When Sn2GeSi (space group Pmm2) is calculated with DFT (PBE), the formation energy is 0.1 eV/atom.